DFT results

When aqueous Y-O scission with HF as the etching species (YCl2(H2O)-OY(OH)2(H2O) cluster for Y2O3) (3 extra explicit H2O, [etchant] = 1 M, incoming ligand coordinates to the metal first) is calculated with ωB97M-V/SMD//B3LYP-D4 (remark: this method missed its lab check; includes the metal's uptake of water; the metal may hold too few waters; forms with a further bridge, which can be much lower, were left out), the electronic energy of the intermediate relative to the separated reactants (with the bond whole and a new group other than water on the metal) is -215.3 kJ/mol and the electronic energy of the second transition state relative to the separated reactants (Y-O breaks) is -160.2 kJ/mol. We ran ωB97M-V/SMD//B3LYP-D4 on the H3PO4-assisted hydrolysis of the Si–Si bond in the silicon cluster model Si(OH)3-SiH3 in aqueous solution (3 additional explicit water molecules, 1 M etchant, associative mechanism) (remark: this method missed its lab check) and found that its electronic energy of the intermediate relative to the separated reactants (adduct) is 0.3 kJ/mol.